Calculated properties

CF on Si0.5Ge0.5(100)-(2×1):H, one H on every dimer atom, coverage 0.82 per nm², reacted: CHF (with H from the surface, on Ge and Si) | r²SCAN+rVV10 (remark: one random arrangement of the alloy) | nonlocal dispersion term of the adsorption energy -0.13 eV
V_O + N near the interface of a-Al2O3 on a-InGa3Zn2O8, 2.6 Å into the a-InGa3Zn2O8 from interface 1 | TASK (remark: one site in one model; the glass itself may hold the carrier; includes a wider rearrangement of the stack; the same calculation in HSE06 missed its lab check) | transition level above valence band of amorphous InGa3Zn2O8 (+2/+1) 0.57 eV
the reaction MoOCl4* + Al* → MoOCl3* + AlCl* on Mo(321) | r²SCAN+rVV10//rev-vdW-DF2 (remark: this method puts whole depositions too far uphill) | reaction energy (each species adsorbed separately) -1.29 eV
electron-impact ion-pair formation from gas-phase SiH2FCl giving SiH2F⁺ and Cl⁻ | B2GP-PLYP-D3(BJ)//ωB97X-D3(BJ) (remark: not checked against measurements) | thermochemical threshold energy at 0 K 9.34 eV
amorphous InGaZnO4 with a low mass density of 5.53 g cm⁻³, Zn atom (bonded to 5 O; 2.62 Å from the defect) at interstitial H (charge -1; as H on metal; nearest metals Zn at 1.6 Å, Zn at 2.0 Å, Zn at 2.6 Å, Ga at 3.1 Å and Ga at 3.2 Å) | HSE06 on r²SCAN geometries (remark: such values missed their lab check; a learned potential made the glass; usually not the lowest form at this charge) | quadrupole coupling C_Q of ⁶⁷Zn -26.5 MHz
H interstitial close to the Si(110)/SiO2 interface, 7.7 Å on the Si side of interface 1, coordinated by 2 Si at charge +1 and by 1 Si at charge -1 | DFT-HSE06 (remark: one site in one model) | net spin moment (charge state +1) 0.00 μB | length of the H atom's shortest bond, to Si (charge state +1) 1.59 Å | intrinsic atomic orbital (IAO) charge of the H atom (charge state +1) -0.13 e
cubic Si (space group Fd-3m, no. 227), Cu_i at the undissociated 60° dislocation core, Burgers vector 1/2⟨110⟩, line along ⟨110⟩, glide plane (111), core structure: glide set, with a 5/7 ring and its core atoms paired along the line, one defect per 15.4 Å of line | HSE06 on r²SCAN geometries (remark: the same calculation in r2SCAN missed its lab check) | binding energy to the dislocation (positive if they attract, charge +1) 0.43 eV
Ir(PF3)3 adsorbate on Ir(111) | RPBE//rev-vdW-DF2 (remark: the same calculation in rev-vdW-DF2 missed its lab check; some starts fell apart, so it may be short-lived) | formation energy (against Ir(s), HF(g), PH3(g) and H2(g)) -5.23 eV